formula & symmetry & theory & result \\
\hline
C2H12F4N2O2V & P21 & r2SCAN+U+rVV10 & mean Bader basin volume (N) 12.8 Å³; mean Bader basin volume (H) 3.2 Å³; mean Bader basin volume (V) 7.1 Å³; mean Bader basin volume (C) 7.9 Å³; mean Bader basin volume (O) 17.5 Å³; mean Bader basin volume (F) 14.7 Å³ \\
tetragonal Sc5CoNi4 & P4/mmm, no. 123 & DFT-r2SCAN & mean Bader basin volume (Sc) 10.8 Å³; mean Bader basin volume (Co) 20.3 Å³; mean Bader basin volume (Ni) 20.4 Å³ \\
La6Ru3Te & P21/m & DFT-r2SCAN & mean Bader basin volume (La) 26.4 Å³; mean Bader basin volume (Ru) 32.4 Å³; mean Bader basin volume (Te) 44.4 Å³ \\
orthorhombic Sr2PdZn3 & Fmmm, no. 69 & DFT-r2SCAN & mean Bader basin volume (Sr) 20.3 Å³; mean Bader basin volume (Pd) 30.7 Å³; mean Bader basin volume (Zn) 25.2 Å³ \\
monoclinic HfCu3Zn & P2_1/m, no. 11 & DFT-r2SCAN & mean Bader basin volume (Hf) 14.1 Å³; mean Bader basin volume (Cu) 14.1 Å³; mean Bader basin volume (Zn) 13.4 Å³ \\
tetragonal HfCu2 & I4/mmm, no. 139 & DFT-r2SCAN & mean Bader basin volume (Hf) 14.4 Å³; mean Bader basin volume (Cu) 15.1 Å³ \\
monoclinic HgZrF5 & P2_1/c, no. 14 & DFT-r2SCAN & mean Bader basin volume (Hg) 25.3 Å³; mean Bader basin volume (Zr) 9.3 Å³; mean Bader basin volume (F) 13.3 Å³ \\
rhombohedral Y8SbAs3Te4 & R-3m, no. 166 & r2SCAN+rVV10 & mean Bader basin volume (Y) 16.5 Å³; mean Bader basin volume (Sb) 39.7 Å³; mean Bader basin volume (As) 34.5 Å³; mean Bader basin volume (Te) 40.6 Å³ \\
KSr2IO6 & P21/c & DFT-r2SCAN & mean Bader basin volume (K) 17.4 Å³; mean Bader basin volume (Sr) 17.5 Å³; mean Bader basin volume (I) 8.4 Å³; mean Bader basin volume (O) 15.4 Å³ \\
triclinic C14H28N2O4 & P-1, no. 2 & r2SCAN+rVV10 & mean Bader basin volume (C) 9.0 Å³; mean Bader basin volume (H) 5.7 Å³; mean Bader basin volume (O) 16.9 Å³; mean Bader basin volume (N) 13.1 Å³ \\
Ba3Ag2 & I4/mmm & r2SCAN+rVV10 & mean Bader basin volume (Ba) 37.4 Å³; mean Bader basin volume (Ag) 40.4 Å³ \\
monoclinic MgAg4Zn2Ga2 & C2/m, no. 12 & DFT-r2SCAN & mean Bader basin volume (Mg) 6.0 Å³; mean Bader basin volume (Ag) 19.3 Å³; mean Bader basin volume (Zn) 14.7 Å³; mean Bader basin volume (Ga) 18.2 Å³ \\